Calculated properties

We ran r2SCAN+D4 on LuSb24As7S48 (#8) and found that its modulus of rigidity is 15 GPa and its elastic modulus (E) is 38 GPa.